* Bi2 Mg1 S4 in C2/m: r2SCAN Bi 6s electron count per atom (filled states) 1.9, occupied Bi 6s band centre relative to the VBM -10.02 eV, Bi 6p electron count per atom (filled states) 2.2, S 3p electron count per atom (filled states) 4.9, occupied S 3p band centre relative to the VBM -2.23 eV
* Ag1 Br6 U1 in P-31m: r²SCAN+rVV10 Ag 4d electron count per atom (filled states) 9.9, occupied Ag 4d band centre relative to the VBM -2.40 eV, U 6d electron count per atom (filled states) 2.6, U 5f electron count per atom (filled states) 2.8, occupied U 5f band centre relative to the VBM -1.06 eV, Br 4p electron count per atom (filled states) 5.2
* Ag1 Br4 I2 in P1: r²SCAN+rVV10 Ag 4d electron count per atom (filled states) 9.7, silver 4d band centre (filled states only, Fermi level at zero) -3.59 eV, I 5p electron count per atom (filled states) 4.8, iodine 5p band centre (filled states only, Fermi level at zero) -2.39 eV, Br 4p electron count per atom (filled states) 5.3, bromine 4p band centre (filled states only, Fermi level at zero) -2.41 eV
* Li2YScAg2In2 in P-4m2: r2SCAN In 5s electron count per atom (filled states) 1.2, indium 5s band centre (filled states only, Fermi level at zero) -6.03 eV, In 5p electron count per atom (filled states) 3.0, indium 5p band centre (filled states only, Fermi level at zero) -2.08 eV
* SnTeS4 in P2/m: r²SCAN+rVV10 Sn 5s electron count per atom (filled states) 1.2, occupied Sn 5s band centre relative to the VBM -8.31 eV, Sn 5p electron count per atom (filled states) 2.0, Te 5s electron count per atom (filled states) 2.0, occupied Te 5s band centre relative to the VBM -11.15 eV, Te 5p electron count per atom (filled states) 3.0
* La11Ru3C18 in R-3: r2SCAN C 2p electron count per atom (filled states) 3.0, carbon 2p band centre (filled states only, Fermi level at zero) -5.07 eV
* Ca3 N8 O6 P6 in P-3: r2SCAN P 3p electron count per atom (filled states) 1.4, occupied P 3p band centre relative to the VBM -6.72 eV, O 2p electron count per atom (filled states) 5.1, occupied O 2p band centre relative to the VBM -3.59 eV, N 2p electron count per atom (filled states) 4.5, occupied N 2p band centre relative to the VBM -3.79 eV
* TbMn6Ge6 in P6/mmm: r2SCAN Tb 5d electron count per atom (filled states) 2.5, terbium 5d band centre (filled states only, Fermi level at zero) -3.13 eV, Mn 3d electron count per atom (filled states) 5.9, manganese 3d band centre (filled states only, Fermi level at zero) -2.07 eV, Ge 4s electron count per atom (filled states) 1.4, germanium 4s band centre (filled states only, Fermi level at zero) -8.95 eV
* Cl2 Cr3 F6 K2 in P2₁/c: r²SCAN+U K 3p electron count per atom (filled states) 6.0, occupied K 3p band centre relative to the VBM -13.67 eV, Cr 3d electron count per atom (filled states) 4.3, occupied Cr 3d band centre relative to the VBM -1.73 eV, Cl 3p electron count per atom (filled states) 5.7, occupied Cl 3p band centre relative to the VBM -3.23 eV
* BaO3 in Aea2: r2SCAN Ba 5p electron count per atom (filled states) 5.9, occupied Ba 5p band centre relative to the VBM -11.54 eV, O 2p electron count per atom (filled states) 4.4, occupied O 2p band centre relative to the VBM -3.85 eV
* S4 Sr1 Y2 in Fd-3m: r²SCAN+rVV10 Y 4d electron count per atom (filled states) 1.7, S 3p electron count per atom (filled states) 5.0, occupied S 3p band centre relative to the VBM -1.29 eV
* Ge1 In1 La4 in C2/c: r2SCAN La 5d electron count per atom (filled states) 2.1, lanthanum 5d band centre (filled states only, Fermi level at zero) -1.28 eV, La 4f electron count per atom (filled states) 0.1, lanthanum 4f band centre (filled states only, Fermi level at zero) -0.95 eV, In 5s electron count per atom (filled states) 1.2, indium 5s band centre (filled states only, Fermi level at zero) -5.22 eV
* Ba3 In2 Pt4 in C2/m: r2SCAN In 5p electron count per atom (filled states) 2.1, indium 5p band centre (filled states only, Fermi level at zero) -3.07 eV
* Ba2 Bi3 O2 Sr4 in I4/mmm: r²SCAN+rVV10 Ba 5p electron count per atom (filled states) 5.9, barium 5p band centre (filled states only, Fermi level at zero) -12.71 eV, Bi 6s electron count per atom (filled states) 1.8, bismuth 6s band centre (filled states only, Fermi level at zero) -9.40 eV, Bi 6p electron count per atom (filled states) 4.7, bismuth 6p band centre (filled states only, Fermi level at zero) -0.73 eV
* C₄H₁₆ClN₈NpO₆ in C2/c: r²SCAN+rVV10 Cl 3p electron count per atom (filled states) 5.6, occupied Cl 3p band centre relative to the VBM -2.87 eV
* Pd1 Pt3 Th4 in Pmm2: r2SCAN Th 6d electron count per atom (filled states) 2.7, thorium 6d band centre (filled states only, Fermi level at zero) -2.79 eV, Th 5f electron count per atom (filled states) 0.5, thorium 5f band centre (filled states only, Fermi level at zero) -2.48 eV, Pd 4d electron count per atom (filled states) 9.1, palladium 4d band centre (filled states only, Fermi level at zero) -3.95 eV
* yttrium(III) fluoride in Cmcm: r2SCAN Y 4d electron count per atom (filled states) 0.9, occupied Y 4d band centre relative to the VBM -2.39 eV, F 2p electron count per atom (filled states) 5.6, occupied F 2p band centre relative to the VBM -1.52 eV
* F6 Na1 Rb1 Ti1 in P312: r2SCAN Rb 4p electron count per atom (filled states) 6.0, occupied Rb 4p band centre relative to the VBM -6.01 eV, Ti 3d electron count per atom (filled states) 1.7, occupied Ti 3d band centre relative to the VBM -2.25 eV, F 2p electron count per atom (filled states) 5.6, occupied F 2p band centre relative to the VBM -1.07 eV
* Al1 Mo4 S8 in F-43m: r2SCAN Al 3p electron count per atom (filled states) 1.6, Mo 4d electron count per atom (filled states) 5.1, occupied Mo 4d band centre relative to the VBM -2.89 eV, S 3p electron count per atom (filled states) 4.4, occupied S 3p band centre relative to the VBM -3.73 eV
* Ba6 Ga5 in Immm: r2SCAN Ba 5p electron count per atom (filled states) 5.9, barium 5p band centre (filled states only, Fermi level at zero) -14.17 eV, Ga 4s electron count per atom (filled states) 1.7, gallium 4s band centre (filled states only, Fermi level at zero) -5.59 eV, Ga 4p electron count per atom (filled states) 2.7, gallium 4p band centre (filled states only, Fermi level at zero) -1.09 eV
* Sr2Pd3Zn4Ga in P-4m2: r2SCAN Pd 4d electron count per atom (filled states) 9.6, palladium 4d band centre (filled states only, Fermi level at zero) -3.01 eV, Zn 3d electron count per atom (filled states) 10, zinc 3d band centre (filled states only, Fermi level at zero) -7.33 eV, Ga 4s electron count per atom (filled states) 1.6, gallium 4s band centre (filled states only, Fermi level at zero) -6.08 eV
* Ga2 Ge1 Sr8 in C2/m: r2SCAN Ga 4s electron count per atom (filled states) 1.7, gallium 4s band centre (filled states only, Fermi level at zero) -5.63 eV, Ga 4p electron count per atom (filled states) 3.7, gallium 4p band centre (filled states only, Fermi level at zero) -0.95 eV, Ge 4s electron count per atom (filled states) 1.8, germanium 4s band centre (filled states only, Fermi level at zero) -7.80 eV
* vanadium(IV) oxide in P-1: r²SCAN+U V 3d electron count per atom (filled states) 2.9, occupied V 3d band centre relative to the VBM -3.70 eV, O 2p electron count per atom (filled states) 4.9, occupied O 2p band centre relative to the VBM -4.07 eV
* Cu1 Lu1 Pb1 S3 in Cmcm: r2SCAN Pb 6s electron count per atom (filled states) 2.0, occupied Pb 6s band centre relative to the VBM -7.50 eV, Pb 6p electron count per atom (filled states) 1.4, Lu 5d electron count per atom (filled states) 2.0, Lu 4f electron count per atom (filled states) 14, occupied Lu 4f band centre relative to the VBM -4.48 eV
* Ge3 Li2 Mn1 O8 in R-3m: r²SCAN+U O 2p electron count per atom (filled states) 5.1, occupied O 2p band centre relative to the VBM -4.38 eV
* Au2 Ga1 Y1 in R-3m: r2SCAN Ga 4p electron count per atom (filled states) 2.5, gallium 4p band centre (filled states only, Fermi level at zero) -3.33 eV
* Ni1 Pt1 Rh1 Ru1 in I-4m2: r2SCAN Ni 3d electron count per atom (filled states) 8.7, nickel 3d band centre (filled states only, Fermi level at zero) -1.89 eV, Ru 4d electron count per atom (filled states) 7.2, ruthenium 4d band centre (filled states only, Fermi level at zero) -2.98 eV, Rh 4d electron count per atom (filled states) 8.2, rhodium 4d band centre (filled states only, Fermi level at zero) -3.15 eV
* Bi2 Li3 Np1 Se6 in C2/m: r2SCAN Se 4p electron count per atom (filled states) 4.8, occupied Se 4p band centre relative to the VBM -2.67 eV
* ScCrIr4Ga2 in P4/mmm: r2SCAN Sc 3d electron count per atom (filled states) 1.9, scandium 3d band centre (filled states only, Fermi level at zero) -2.96 eV, Cr 3d electron count per atom (filled states) 4.9, chromium 3d band centre (filled states only, Fermi level at zero) -2.39 eV, Ir 5d electron count per atom (filled states) 8.0, iridium 5d band centre (filled states only, Fermi level at zero) -3.08 eV
* Heusler GdPd₂In: r2SCAN In 5s electron count per atom (filled states) 1.2, indium 5s band centre (filled states only, Fermi level at zero) -5.88 eV, In 5p electron count per atom (filled states) 2.2, indium 5p band centre (filled states only, Fermi level at zero) -2.62 eV
* Au3 Ga7 Yb1 in R-3c: r2SCAN Ga 4s electron count per atom (filled states) 1.1, gallium 4s band centre (filled states only, Fermi level at zero) -6.23 eV, Ga 4p electron count per atom (filled states) 2.1, gallium 4p band centre (filled states only, Fermi level at zero) -3.83 eV
* Tl2MnBr4Cl in P4/mmm: r²SCAN+U+rVV10 Tl 6s electron count per atom (filled states) 2.0, thallium 6s band centre (filled states only, Fermi level at zero) -3.75 eV, Tl 6p electron count per atom (filled states) 0.8, Mn 3d electron count per atom (filled states) 5.1, manganese 3d band centre (filled states only, Fermi level at zero) -4.05 eV, Br 4p electron count per atom (filled states) 5.4